Calculated properties

When WNb2Mg4O12 (R-3) is calculated with r²SCAN, the high-frequency dielectric constant is 4.66, the min ω_opt(Γ) is 144 1/cm and the highest zone-centre vibrational frequency including the LO shift is 868 1/cm. When FeMg4O5 (I4/m) is calculated with PBEsol+U, the high-frequency dielectric constant is 3.71, the frequency of the lowest-lying optical mode is 208 1/cm, the highest zone-centre vibrational frequency including the LO shift is 670 1/cm and the Pekar factor 1/ε∞ − 1/ε_0 is 0.184. When Al2MgSiN4 (P21) is calculated with r²SCAN, the high-frequency dielectric constant is 4.17, the min ω_opt(Γ) is 224 1/cm, the highest zone-centre vibrational frequency including the LO shift is 997 1/cm and the average frequency ω_avg of the polar lattice vibrations is 598 1/cm. When HfPr3As2F7 (P63/mmc) is calculated with r²SCAN, the high-frequency dielectric constant is 7.87, the frequency of the lowest-lying optical mode is 24 1/cm, the highest zone-centre vibrational frequency including the LO shift is 476 1/cm, the maximum refractive index n over all polarization directions is 3.11 and the largest principal Born effective charge of Hf is 7.30 e.